Computed values

r²SCAN+rVV10 run on La2PtS (R-3m) finished: resistivity times mean free path along worst axis = 50.4 ×10⁻¹⁶ Ω m²
DFT-r2SCAN run on LuAgSn (P-62m, no. 189) finished: interband ε2 (0.5 eV) = 17, interband ε2 (0.75 eV) = 17, interband ε2 (1 eV) = 18, interband ε2 (1.25 eV) = 24, interband ε2 (1.5 eV) = 24, interband ε2 (2 eV) = 20
DFT-HSE06 run on RbCu2HfCl8 (P-1, no. 2) finished: computed band gap = 1.08 eV
r²SCAN+rVV10 run on Ba2YIn2Bi4 (C2/m) finished: absorption of a small sphere in water (400 to 700 nm) = 12 μm²/μm³, absorption of a small sphere in water (700 to 1350 nm) = 5.6 μm²/μm³
DFT-HSE06 run on Li4Pu3ZrSe8 (R-3m, no. 166) finished: computed gap of one spin = 2.73 eV
r²SCAN+SOC run on InNbO4 (C2/m) finished: valence spin splitting = 0.00 meV, valence spin splitting coefficient α = 0.00 eV Å, conduction spin splitting = 0.00 meV, conduction spin splitting coefficient α = 0.00 eV Å
DFT-r2SCAN run on TiVPt2 (P4/mmm, no. 123) finished: nearest neighbours (V–Pt) = 2.73 Å, nearest neighbours (Ti–Ti) = 2.76 Å
r²SCAN+rVV10 run on Rb2LiGaBi2 (Ibam, no. 72) finished: computed least direct gap with spin-orbit coupling = 0.05 eV
DFT-r2SCAN run on ZrCu (Pm-3m, no. 221) finished: absorption of a small sphere in water (400 to 700 nm) = 21 μm²/μm³, absorption of a small sphere in water (700 to 1350 nm) = 6.1 μm²/μm³
r²SCAN+rVV10 run on Rb2PuI2Br4 (C2/m, no. 12) finished: nearest neighbours (Pu–Br) = 2.75 Å, nearest neighbours (Pu–I) = 2.99 Å, nearest neighbours (Rb–Br) = 3.54 Å
DFT-r2SCAN run on Hf2InAl (P4/mmm) finished: plasma frequency = 5.26 eV, rms Fermi velocity = 5.98 ×10⁵ m/s, resistivity times mean free path = 10.9 ×10⁻¹⁶ Ω m², lowest plasma frequency = 4.73 eV, highest plasma frequency = 5.51 eV, resistivity times mean free path along best axis = 10.0 ×10⁻¹⁶ Ω m²
DFT-r2SCAN run on Sc5Ni3 (P63/mcm, no. 193) finished: absorption of a small sphere in water (400 to 700 nm) = 15 μm²/μm³, absorption of a small sphere in water (700 to 1350 nm) = 5.7 μm²/μm³
DFT-r2SCAN run on ScMnNi4 (F-43m, no. 216) finished: net magnetic moment = 0.94 μB per atom
r²SCAN+rVV10 run on ScNpBr6 (C2/m) finished: magnetisation = 0.18 T
DFT-r2SCAN run on NbIr4Al5 (P4/mmm, no. 123) finished: electrons per atom (filled shells, Nb 4d) = 4.4, band centre from the Fermi level (filled shells, Nb 4d) = -2.35 eV, electrons per atom (filled shells, Ir 5d) = 8.2, band centre from the Fermi level (filled shells, Ir 5d) = -4.10 eV, electrons per atom (filled shells, Al 3p) = 2.1, band centre from the Fermi level (filled shells, Al 3p) = -5.20 eV
DFT-r2SCAN run on BePtF6 (R-3, no. 148) finished: mean electron effective mass = 5.90 electron masses